DFT results

We ran LDA on a neutral P vacancy (site 1 of 5) in Ga2Al3P5 (Cm) (30-atom cell, from the pure elements) (remark: doubtful: it includes the strain energy of another functional's geometry) and found that its E_form is 3.92 eV.

When a neutral S-on-Mo antisite in WMoS2Se2 (P-6m2) (24-atom cell, from the pure elements) is calculated with LDA (remark: doubtful: it includes the strain energy of another functional's geometry), the E_form is 4.83 eV.

We ran PET-OMat-S (machine-learned potential) on a neutral Al-on-As antisite in Al2AsSb (R3m) (28-atom cell, from the pure elements) and found that its E_form is 2.87 eV.

When a neutral S vacancy in a sheet of WS2 (36-atom cell, W-rich) is calculated with LDA (remark: doubtful: it includes the strain energy of another functional's geometry), the E_form is 1.84 eV.

We ran PBEsol on a neutral vacant vanadium site in vanadium aluminum carbide MAX phase (32-atom supercell, elemental reference states) and found that its E_form is 4.00 eV.

We ran revTPSS on a neutral Sn vacancy in SnSb2S2Te2 (R3m) (28-atom cell, from the pure elements) (remark: doubtful: it includes the strain energy of another functional's geometry) and found that its E_form is 1.75 eV.

We ran SevenNet-l3i5 (machine-learned potential) on a neutral vacant Ti site (site 1 of 2) in BaSr2Ti3O9 (P-3m1, No. 164) (30-atom supercell, elemental reference states) and found that its E_form is 14.02 eV.

When a neutral vacant Zn site in CdZnTe2 (R3m, No. 160) (28-atom supercell, elemental reference states) is calculated with SevenNet-l3i5 (machine-learned potential), the E_form is 1.40 eV.

When neutral interstitial O in TaNbN (P31m, No. 157) (27-atom supercell, elemental reference states) is calculated with PBE (remark: doubtful: it includes the strain energy of another functional's geometry), the E_form is -1.14 eV.

We ran r2SCAN on a neutral vacant Se site (site 3 of 4) in TiSnSe4 (P3m1, No. 156) (24-atom supercell, elemental reference states) (remark: doubtful: it includes the strain energy of another functional's geometry) and found that its E_form is 1.62 eV.

When a neutral vacant Ti site in TiZrCN (P4/mmm, No. 123) (32-atom supercell, elemental reference states) is calculated with LDA (remark: doubtful: it includes the strain energy of another functional's geometry), the E_form is 4.96 eV.

We ran PBE on a neutral S vacancy (next to 3 Cd and 1 Zn) in MgCd2ZnS4 (P3m1) (32-atom cell, from the pure elements) (remark: doubtful: it includes the strain energy of another functional's geometry) and found that its E_form is 2.45 eV.

We ran PBEsol on a neutral vacant Zn site in Mg6Zn2BN (P4/mmm, No. 123) (40-atom supercell, elemental reference states) (remark: doubtful: it includes the strain energy of another functional's geometry) and found that its E_form is 0.30 eV.

We ran LDA on a neutral vacant Si site in orthorhombic silicon diselenide (+1.5% biaxial (100) strain, 36-atom supercell, Se-rich conditions) (remark: doubtful: it includes the strain energy of another functional's geometry) and found that its E_form is 2.60 eV.

We ran PBE on neutral interstitial Li in CdZnW2O8 (P2, No. 3) (24-atom supercell, elemental reference states) and found that its E_form is -0.72 eV.

We ran revPBE on a neutral Al vacancy (site 4 of 4) in Ga2Al4PAs5 (P3m1) (36-atom cell, from the pure elements) (remark: doubtful: it includes the strain energy of another functional's geometry) and found that its E_form is 3.53 eV.

When a neutral vacant Zn site in Cd2ZnS3 (Imm2, No. 44) (30-atom supercell, elemental reference states) is calculated with PBE, the E_form is 4.20 eV.

We ran r2SCAN on neutral Al on the In site in InAlN2 (I-42d, No. 122) (32-atom supercell, elemental reference states) and found that its E_form is -2.48 eV.

When a neutral vacant Ge site in Ca2Pd3Ge (R-3m, No. 166) (24-atom supercell, elemental reference states) is calculated with optB86b-vdW (remark: doubtful: it includes the strain energy of another functional's geometry), the E_form is 2.63 eV.

When a neutral vacant As site (site 2 of 2) in Ga3PAs2 (P3m1, No. 156) (24-atom supercell, elemental reference states) is calculated with SCAN (remark: doubtful: it includes the strain energy of another functional's geometry), the E_form is 3.48 eV.

When a neutral vacant Ti site in TiNbSiGe (Cm, No. 8) (32-atom supercell, elemental reference states) is calculated with MACE-MPA-0 (machine-learned potential), the E_form is 1.99 eV.

When a neutral vacant Pb site in PbPd2As2 (P4/nmm, No. 129) (30-atom supercell, elemental reference states) is calculated with SCAN (remark: doubtful: it includes the strain energy of another functional's geometry), the E_form is 0.99 eV.

When a neutral S vacancy in hexagonal La2O2S (P-3m1) (30-atom cell, from the pure elements) is calculated with r2SCAN (remark: doubtful: it includes the strain energy of another functional's geometry), the E_form is 5.34 eV.

When a neutral vacant O site (site 2 of 4) in SnSiO4 (Pc, No. 7) (24-atom supercell, elemental reference states) is calculated with PBE+D3(BJ) (remark: doubtful: it includes the strain energy of another functional's geometry), the E_form is 4.84 eV.